| crystal | system | functional | remark | Fe-C distance (center to ligand) [Å] | Fe-N distance [Å] | C-Fe-C angle [degrees] | C-Fe-N angle [degrees] |
|---|---|---|---|---|---|---|---|
| gaseous Fe(CO)2(NO)⁻ | singlet, anion of: dicarbonyl(nitrosyl)iron | ωB97X-D3(BJ) | a ground state's spin is unsure | 1.801 | 1.755 | 96 | 132 |